PBEsol predicts that Al3 Co1 Ti2 [P4mm] has a lattice parameter along the a axis of 2.896 Å, a c lattice constant of 10.34 Å, a theoretical density of 4.512 g/cm3, a mean distance to the closest neighbouring atom of 2.603 Å and a minimum nearest-neighbour distance of 2.406 Å.
PBE gives Ga at the Mg position in Mg1 O3 Si1 [C2/m] (1 in every 6 substituted) a lattice parameter along the a axis of 11.10 Å, a lattice parameter b of 2.840 Å, a c lattice constant of 6.383 Å, an average of the 6 shortest interatomic distances from the doping site of 2.254 Å and a change in average atomic volume of 2.906 %.
PBE predicts that Cd at the Ga position (site 3 of 6) in Ga3 P2 Sb1 [P3m1] (dopant: Cd, 16.7%) has a lattice parameter along the a axis of 4.044 Å, a c lattice constant of 20.72 Å, an average of the 4 shortest interatomic distances from the doping site of 2.562 Å and a change in average atomic volume of 3.046 %.
r²SCAN gives ordered Sn0.2Si0.3Ge0.5 [Imm2] a lattice parameter along the a axis of 4.069 Å, a lattice parameter b of 20.35 Å, a c lattice constant of 5.786 Å, a theoretical density of 4.748 g/cm3, a mean distance to the closest neighbouring atom of 2.448 Å and a mean Sn–neighbor distance (4 nearest neighbors) of 2.617 Å.